DFT results

compound  space group  method  result
Tl6RuF12  P-1  DFT (r2SCAN)  sizes of spin moments (with spin-orbit coupling, Ru) 1.13 μB; net spin moment (with spin-orbit coupling) 1.99 μB per formula unit
triclinic Ba2Ni7F18  #2  hybrid DFT (HSE06)  sizes of the largest moments within atomic spheres (Ni) 1.76 μB
KNaZnP2O7  P21/c  DFT (r2SCAN)  electron density of states mass 0.53 m_e; effective density of conduction states at 300 K 9.6e+18 per cm³; distance to the next conduction band 0.84 eV; hole mass 12 m_e; hole density of states mass 14 m_e; effective density of valence states at 300 K 1.3e+21 per cm³
orthorhombic ZnMnScS4  #74  DFT (r2SCAN)  magnetisation 0.34 T; spin polarisation at Fermi level 100 %
Tl2Al2O(PO4)2  P-1  hybrid DFT (HSE06)  calculated least direct gap 5.38 eV; calculated band gap with spin-orbit coupling 4.86 eV; calculated least direct gap with spin-orbit coupling 5.18 eV
BaSr2CrF8  P-1  r²SCAN+U  nearest neighbours (Cr–F) 1.98 Å; nearest neighbours (Sr–F) 2.41 Å; nearest neighbours (Ba–F) 2.55 Å
MgRuRh6  P4/mmm  DFT (r2SCAN)  shear modulus 135 GPa; Young's modulus 340 GPa; Poisson ratio 0.26; density 11.1 g/cm³; hydrostatic bulk modulus 237 GPa; universal anisotropy index 0.31
Sc2Cu3Zn  P63/mmc  DFT (r2SCAN)  mean Bader charge (Sc) 1.49 e; mean Bader charge (Cu) -0.78 e; mean Bader charge (Zn) -0.64 e